When the reaction IrCp(CO)2* → Ir(CO)2* + (Cp)* on Ir(111) precovered with 5.6 CO per nm² (1.61 nm² cell) is calculated with r²SCAN+rVV10//rev-vdW-DF2 (remark: the same calculation in rev-vdW-DF2 missed its lab check on clean surfaces' barriers; an adsorbate's ring lies on the surface, and has nearly left its metal), the activation barrier from the adsorbed reactant is 0.51 eV.

When the reaction Al(CH3)* → Al* + CH3* on Al-terminated Al3Ta(110) precovered with 17.2 Al per nm² (1.4 nm² cell) is calculated with optB88-vdW//rev-vdW-DF2 (remark: the same calculation in rev-vdW-DF2 missed its lab check on clean surfaces' barriers; the saddle has no imaginary mode on a rigid slab), the activation barrier from the adsorbed reactant is 0.70 eV and the energy of the transition state less that on the clean surface, both relative to the gas is 0.00 eV.

We ran r²SCAN+rVV10//rev-vdW-DF2 on the reaction MoCp2* → Mo(cyclo[CCHCHCHCH])(Cp)* + H* on Si-terminated Mo5Si3(110) (remark: the same calculation in rev-vdW-DF2 missed its lab check) and found that its activation barrier from the adsorbed reactant is 0.35 eV.

We ran optB88-vdW//rev-vdW-DF2 on the splitting of Si2H6* into 2 SiH3* on the ruthenium (0001) facet bearing an acetylacetonate (acac) adlayer of 2.5 ligands per nm² (1.59 nm² cell, acac: acetylacetonate) (remark: the same calculation in rev-vdW-DF2 missed its lab check on clean surfaces' barriers; an adsorbate has partly split; an adsorbed state may be short-lived; it may split as it lands) and found that its activation barrier from the adsorbed reactant is 0.49 eV.